Computed values

According to r²SCAN with HSE06 band edges, the C₄₉-TiSi₂/InP(100) interface (remark: this method failed a lab check: a barrier's change between two contacts on one III–V crystal; this method failed a lab check: a barrier's change between two nitrides or other such compounds on Si or Ge) has an electron barrier of 0.28 eV and a hole barrier of 1.05 eV.
At the r²SCAN+rVV10 with HSE06 band edges level, 1L-GeSe/Bi(011̄2) (remark: this method failed a lab check: a barrier's change between two contacts, against spectra) shows an electron barrier of 1.02 eV and a hole barrier of 0.85 eV.
According to r²SCAN+rVV10 with HSE06 band edges, orthorhombic Co₂Si(100)/rhombohedral YOF(011̄2) (remark: this method failed a lab check: a barrier's change between two metals on one substrate) has an electron barrier of 2.63 eV and a hole barrier of 4.03 eV.
At the r²SCAN with HSE06 band edges level, the Mo₂B/Si(111) interface (remark: this method failed its lab check) shows an electron barrier of 0.49 eV and a hole barrier of 0.62 eV.
According to r²SCAN with hybrid band edges, amorphous Ba0.9Ti0.1O1.1 on GaN (remark: a learned potential made the glass; this method failed a lab check: barrier for electrons) has an electron barrier of 1.065 eV.
At the r²SCAN with HSE06 band edges level, MoN on Si(110) (remark: this method failed its lab check) shows an electron barrier of 0.37 eV and a hole barrier of 0.75 eV.
According to r²SCAN with HSE06 band edges, the Pt₃Zn/GaSb(100) interface (remark: this method failed its lab check) has an electron barrier of 0.33 eV and a hole barrier of 0.21 eV.
At the HSE06 level, As_Si substitutional defect at the C54 TiSi₂(311)/Si(111) interface (1.3×10¹⁴/cm²) (remark: an idealized interface; the same calculation in r2SCAN failed its lab check) shows an electron barrier of 0.43 eV and a hole barrier of 0.72 eV.
According to r²SCAN with HSE06 band edges, the Y₃Ge₅/CdSe(0001̄) interface (remark: this method failed a lab check: a barrier's change between two contacts on one III–V crystal; this method failed a lab check: a barrier's change between two nitrides or other such compounds on Si or Ge) has an electron barrier of -0.04 eV and a hole barrier of 1.46 eV.
According to r²SCAN, WSi₂(110)/Si(001) interface with Ti substituted for W (1.12×10¹⁴/cm²) (remark: another sort of site lies lower; an idealized interface; this method failed its lab check) has an electron barrier of 0.58 eV and a hole barrier of 0.20 eV.
According to r²SCAN+rVV10 with HSE06 band edges, tetragonal MoSi₂(101)/tetragonal Ca₃BN₃(110) (remark: this method failed a lab check: a barrier's change between two metals on one substrate) has an electron barrier of 0.43 eV and a hole barrier of 0.86 eV.
According to r²SCAN with HSE06 band edges, the ScPd₂Ga/β-Ga₂O₃(001) interface (remark: this method failed its lab check) has an electron barrier of -0.03 eV and a hole barrier of 4.22 eV.